Calculated properties

* PbBa2B6O12 (R-3, rhombohedral): DFT (LDA) calculated maximum gap around the Fermi energy 3.951 eV, calculated HOMO-LUMO gap 3.951 eV
* CuMg4O5 (I4/mmm, tetragonal), (110) facet, thickness t = 6.3 Å: hybrid DFT (HSE06) (remark: doubtful) CBM depth below vacuum 3.07 eV
* corundum-type Ti2O3 (R-3c, rhombohedral), titanium-site palladium (PdTi), substitution level 1/16: hybrid DFT (HSE06) average DOS within approximately ±0.4 eV of the Fermi level 0.192 states/eV per atom
* Al2WTi3C2 (P3m1, trigonal), titanium-site zirconium (ZrTi) (site 2 of 3), substitution level 1/12: r2SCAN+SOC average DOS within approximately ±0.4 eV of the Fermi level 0.374 states/eV per atom